According to r2SCAN+rVV10, NaGeAsSe3 (space group P21/m) has an in-plane conduction-band effective mass of 0.22 m0, an n-type DOS effective mass of 0.47 m0, a CB effective density of states at 300 K of 8e+18 cm⁻³, a spacing of the two lowest CBs of 0.41 eV, an effective mass of holes of 0.57 m0 and an effective hole mass in the layer plane of 0.66 m0.
At the r2SCAN+rVV10 level, BaCl8Ga2Zr (space group P2/m) shows an in-plane conduction-band effective mass of 3.4 m0, an n-type DOS effective mass of 4.0 m0, a CB effective density of states at 300 K of 2e+20 cm⁻³, a spacing of the two lowest CBs of 0.08 eV, an effective mass of holes of 1.2 m0 and an effective hole mass in the layer plane of 0.94 m0.